First-principles data

formula	theory	d_reactant(W-S), leaving ligand [Å]	total Wiberg-Mayer bond order to the leaving ligand	k_rel (relaxed force constant) of the bond undergoing dissociation [N/m]	Bader charge of the leaving ligand in the reactant [e]	non-ZPE-corrected dissociation energy to fragments in their unrelaxed geometries [kJ mol⁻¹]
the gas-phase reaction WF5(SH) → WF5 + SH	PBE0-D3(BJ)	2.353	1.09	244	-0.30	333